According to r²SCAN, an O atom (bonded to 4 In; 2.36 Å from the defect) at an O vacancy with one H 2.3 Å away (charge -1; as H on metal; the missing O was bonded to 1 In and 2 Zn; the metals nearest to the vacant site are Zn at 1.5 Å, Zn at 1.6 Å, In at 1.8 Å, In at 3.0 Å and In at 3.7 Å) in non-crystalline In-Zn oxide of metal composition In:Zn = 5:1 (remark: such values missed their lab check; a learned potential made the glass; it may ionize in a larger cell; metals trap two of the electrons, and in HSE06 such forms are almost never as stable as charge +1) has a ¹⁷O QCC (C_Q) of -2.09 MHz and an asymmetry parameter of the nuclear quadrupole interaction of 0.89.

At the LAK on r2SCAN geometries level, an O atom (bonded to 4 Zn; 3.14 Å from the defect) at interstitial H (charge -1; as H on metal; nearest metals Zn at 1.6 Å, Ga at 2.9 Å, Zn at 3.0 Å, Zn at 3.2 Å and Ga at 3.4 Å) in non-crystalline Ga-Zn oxide of metal composition Ga:Zn = 1:2 (remark: such values missed their lab check; a learned potential made the glass; usually not the lowest form at this charge) shows a ¹⁷O QCC (C_Q) of -0.94 MHz.

According to LAK on r2SCAN geometries, an O atom (bonded to 3 Ga; 2.85 Å from the defect) at interstitial H (charge -1; as a hydroxyl; nearest metals Ga at 2.5 Å, Ga at 2.6 Å, Ga at 2.9 Å, Ga at 3.2 Å and Ga at 3.2 Å) in amorphous Ga2O3 (remark: such values missed their lab check; a learned potential made the glass; it may ionize in a larger cell; metals trap two of the electrons) has a ¹⁷O QCC (C_Q) of 4.52 MHz.

According to HSE06 on r2SCAN geometries, an O atom (bonded to 1 In, 1 Ga and 1 Zn; 3.34 Å from the defect) at an O vacancy with one H 4.0 Å away (charge -1; as H on metal; the missing O was bonded to 2 Ga and 2 Zn; the metals nearest to the vacant site are Ga at 1.3 Å, Zn at 1.8 Å, Zn at 2.0 Å, Zn at 3.1 Å and Ga at 3.6 Å) in amorphous multicomponent oxide with In, Ga and Zn cations in a mole ratio of 1:3:6 (remark: such values missed their lab check; a learned potential made the glass; metals trap two of the electrons, and in HSE06 such forms are almost never as stable as charge +1; includes a lasting rearrangement of the glass) has a ¹⁷O QCC (C_Q) of 5.11 MHz.

At the r²SCAN level, an O atom (bonded to 3 Ga; 1.96 Å from the defect) at interstitial H (charge +1; as a hydroxyl; nearest metals Ga at 2.4 Å, Ga at 2.5 Å, Ga at 2.6 Å, Ga at 2.8 Å and Ga at 3.1 Å) in amorphous In-Ga oxide (In:Ga = 1:5) (remark: such values missed their lab check; a learned potential made the glass; includes a lasting rearrangement of the glass) shows a ¹⁷O QCC (C_Q) of 5.38 MHz and an asymmetry parameter of the nuclear quadrupole interaction of 0.07.

At the HSE06 on r2SCAN geometries level, an O atom (bonded to 1 In and 3 Zn; 3.79 Å from the defect) at two interstitial H from a split H2 (charge 0; as one H on metal and a hydroxyl; the metals nearest to either H are Zn at 1.8 Å, In at 2.0 Å, Zn at 2.5 Å, In at 2.6 Å and In at 2.6 Å) in non-crystalline In-Zn oxide of metal composition In:Zn = 2:1 (remark: such values missed their lab check; a learned potential made the glass) shows a ¹⁷O QCC (C_Q) of -2.50 MHz.

According to LAK on r2SCAN geometries, an O atom (bonded to 1 In and 3 Ga; 3.73 Å from the defect) at an O vacancy (charge 0; the missing O was bonded to 3 In and 1 Ga; nearest metals Ga at 1.8 Å, In at 2.0 Å, In at 2.0 Å, In at 2.8 Å and In at 3.6 Å) in non-crystalline In-Ga oxide of metal composition In:Ga = 1:2 (remark: such values missed their lab check; a learned potential made the glass) has a ¹⁷O QCC (C_Q) of -2.08 MHz.

According to HSE06 on r2SCAN geometries, an O atom (bonded to 2 In, 1 Ga and 2 Zn at 1.97 to 2.62 Å) in amorphous multicomponent oxide with In, Ga and Zn cations in a mole ratio of 3:2:1 (pristine structure from quench run 6) (remark: such values missed their lab check; a learned potential made the glass) has a ¹⁷O QCC (C_Q) of 2.81 MHz.

According to HSE06 on r2SCAN geometries, an O atom (bonded to 2 In and 2 Zn at 1.99 to 2.18 Å) (the lower in coupling of 2 such) in amorphous multicomponent oxide with In, Ga and Zn cations in a mole ratio of 2:1:3 (pristine structure from quench run 4) (remark: such values missed their lab check; a learned potential made the glass; the sign means little, as η is near 1) has a ¹⁷O QCC (C_Q) of -2.95 MHz.

According to HSE06 on r2SCAN geometries, an O atom (bonded to 2 Ga and 1 Zn; 3.54 Å from the defect) at interstitial H (charge +1; as a hydroxyl; nearest metals Ga at 2.4 Å, Zn at 2.5 Å, Zn at 2.6 Å, Ga at 2.7 Å and Ga at 3.0 Å) in non-crystalline Ga-Zn oxide of metal composition Ga:Zn = 2:1 (remark: such values missed their lab check; a learned potential made the glass; includes a lasting rearrangement of the glass) has a ¹⁷O QCC (C_Q) of 6.41 MHz.

At the r²SCAN level, an O atom (bonded to 1 In, 1 Ga and 2 Zn; 2.73 Å from the defect) at an O vacancy with one H 3.9 Å away (charge -1; as H on metal; the missing O was bonded to 1 In, 2 Ga and 1 Zn; the metals nearest to the vacant site are Ga at 1.8 Å, In at 2.0 Å, In at 2.2 Å, Zn at 2.5 Å and In at 3.2 Å) in amorphous In-Ga-Zn oxide (In:Ga:Zn = 1:2:1) (remark: such values missed their lab check; a learned potential made the glass; the structure isn't a minimum in HSE06; metals trap two of the electrons, and in HSE06 such forms are almost never as stable as charge +1) shows a ¹⁷O QCC (C_Q) of -2.29 MHz and an asymmetry parameter of the nuclear quadrupole interaction of 0.62.

According to r²SCAN, an O atom (bonded to 3 In and 1 Zn; 2.69 Å from the defect) at interstitial H (charge -1; as a hydroxyl; nearest metals Zn at 2.6 Å, Ga at 2.7 Å, In at 2.7 Å, In at 2.7 Å and Zn at 3.1 Å) in amorphous In-Ga-Zn oxide (In:Ga:Zn = 2:1:1) (remark: such values missed their lab check; a learned potential made the glass; it may ionize in a larger cell; metals trap two of the electrons, and in HSE06 such forms are almost never as stable as charge +1) has a ¹⁷O QCC (C_Q) of 2.12 MHz and an asymmetry parameter of the nuclear quadrupole interaction of 0.16.

According to LAK on r2SCAN geometries, an O atom (bonded to 2 In and 1 Zn; 3.08 Å from the defect) at an O vacancy with one H 3.9 Å away (charge -1; as H on metal; the missing O was bonded to 1 In and 3 Zn; the metals nearest to the vacant site are Zn at 1.5 Å, Zn at 1.7 Å, Zn at 1.8 Å, Zn at 2.6 Å and Zn at 2.9 Å) in non-crystalline In-Zn oxide of metal composition In:Zn = 1:3 (remark: such values missed their lab check; a learned potential made the glass; metals trap two of the electrons, and in HSE06 such forms are almost never as stable as charge +1) has a ¹⁷O QCC (C_Q) of 4.56 MHz.

At the HSE06 on r2SCAN geometries level, an O atom (bonded to 1 In and 3 Zn; 3.16 Å from the defect) at interstitial H (charge -1; as a hydroxyl; nearest metals Zn at 2.4 Å, Zn at 2.5 Å, Zn at 2.7 Å, Zn at 2.8 Å and Zn at 2.8 Å) in non-crystalline In-Zn oxide of metal composition In:Zn = 1:5 (remark: such values missed their lab check; a learned potential made the glass; it may ionize in a larger cell; metals trap two of the electrons, and in HSE06 such forms are almost never as stable as charge +1) shows a ¹⁷O QCC (C_Q) of 1.46 MHz.

According to r²SCAN, an O atom (bonded to 3 In; to 4 In without the defect; 1.62 Å from the defect) at an O vacancy (charge +2; the missing O was bonded to 3 In; nearest metals In at 2.1 Å, In at 2.2 Å, In at 2.4 Å, In at 2.8 Å and In at 3.3 Å) in In2O3 in the amorphous phase (remark: such values missed their lab check; a learned potential made the glass) has a ¹⁷O QCC (C_Q) of 4.53 MHz and an asymmetry parameter of the nuclear quadrupole interaction of 0.15.

According to r²SCAN, an O atom (bonded to 4 Zn at 1.96 to 2.03 Å) (the higher in coupling of 2 such) in non-crystalline Ga-Zn oxide of metal composition Ga:Zn = 1:5 (pristine structure from quench run 3) (remark: such values missed their lab check; a learned potential made the glass) has a ¹⁷O QCC (C_Q) of 2.71 MHz and an asymmetry parameter of the nuclear quadrupole interaction of 0.80.

According to HSE06 on r2SCAN geometries, an O atom (bonded to 2 In and 1 Zn at 2.02 to 2.18 Å) in non-crystalline In-Zn oxide of metal composition In:Zn = 1:2 (pristine structure from quench run 5) (remark: such values missed their lab check; a learned potential made the glass) has a ¹⁷O QCC (C_Q) of 1.93 MHz.

At the HSE06 on r2SCAN geometries level, an O atom (bonded to 3 Ga at 1.84 to 1.90 Å) in amorphous In-Ga-Zn oxide (In:Ga:Zn = 1:4:1) (defect-free, quenched sample 8) (remark: such values missed their lab check; a learned potential made the glass) shows a ¹⁷O QCC (C_Q) of 6.40 MHz.

According to r²SCAN, an O atom (of a hydroxyl; neighbours Ga at 1.93 Å (which has 5 O), Ga at 2.11 Å (4 O); H at 0.968 Å; 0.97 Å from the defect) at interstitial H (charge -1; as a hydroxyl; nearest metals Ga at 2.4 Å, Ga at 2.6 Å, Zn at 2.7 Å, Ga at 3.0 Å and Ga at 3.2 Å) in non-crystalline Ga-Zn oxide of metal composition Ga:Zn = 5:1 (remark: such values missed their lab check; a learned potential made the glass; metals trap two of the electrons; includes a lasting rearrangement of the glass) has a ¹⁷O QCC (C_Q) of 7.69 MHz and an asymmetry parameter of the nuclear quadrupole interaction of 0.74.

At the r²SCAN level, an O atom (bonded to 4 In; 2.99 Å from the defect) at interstitial H (charge -1; as H on metal; nearest metals Ga at 1.6 Å, In at 2.1 Å, In at 2.6 Å, In at 3.2 Å and In at 3.5 Å) in non-crystalline In-Ga oxide of metal composition In:Ga = 2:1 (remark: such values missed their lab check; a learned potential made the glass; usually not the lowest form at this charge) shows a ¹⁷O QCC (C_Q) of -2.19 MHz and an asymmetry parameter of the nuclear quadrupole interaction of 0.53.

According to HSE06 on r2SCAN geometries, an O atom (bonded to 2 Ga and 1 Zn; 3.08 Å from the defect) at an O vacancy (charge 0; the missing O was bonded to 2 Ga and 1 Zn; nearest metals Ga at 1.7 Å, Ga at 1.7 Å, Zn at 2.8 Å, Ga at 3.2 Å and Ga at 3.3 Å) in amorphous multicomponent oxide with In, Ga and Zn cations in a mole ratio of 1:3:2 (remark: such values missed their lab check; a learned potential made the glass) has a ¹⁷O QCC (C_Q) of 5.55 MHz.

At the LAK on r2SCAN geometries level, an O atom (bonded to 3 Ga and 1 Zn; to 2 Ga and 1 Zn without the defect; 3.70 Å from the defect) at an O vacancy (charge +2; the missing O was bonded to 2 In, 1 Ga and 1 Zn; nearest metals In at 2.0 Å, Zn at 2.0 Å, In at 2.4 Å, Ga at 2.6 Å and Ga at 3.6 Å) in amorphous In-Ga-Zn oxide (In:Ga:Zn = 2:3:1) (remark: such values missed their lab check; a learned potential made the glass) shows a ¹⁷O QCC (C_Q) of -3.88 MHz.

According to r²SCAN, an O atom (neighbours In at 2.02 Å (which has 5 O), In at 2.03 Å (6 O), Zn at 2.09 Å (5 O); 3.99 Å from the defect) at an O vacancy (charge +2; the missing O was bonded to 4 In; nearest metals In at 2.0 Å, In at 2.6 Å, In at 2.6 Å, In at 2.7 Å and In at 3.6 Å) in amorphous multicomponent oxide with In, Ga and Zn cations in a mole ratio of 4:1:1 (remark: such values missed their lab check; a learned potential made the glass; includes a lasting rearrangement of the glass; the sign means little, as η is near 1) has a ¹⁷O QCC (C_Q) of -3.78 MHz and an asymmetry parameter of the nuclear quadrupole interaction of 0.98.

According to r²SCAN, an O atom (bonded to 1 In and 3 Zn; 1.83 Å from the defect) at interstitial H (charge +1; as a hydroxyl; nearest metals Zn at 2.5 Å, Zn at 2.6 Å, Zn at 2.6 Å, In at 2.6 Å and In at 2.8 Å) in non-crystalline In-Zn oxide of metal composition In:Zn = 1:1 (remark: such values missed their lab check; a learned potential made the glass) has a ¹⁷O QCC (C_Q) of -3.10 MHz and an asymmetry parameter of the nuclear quadrupole interaction of 0.33.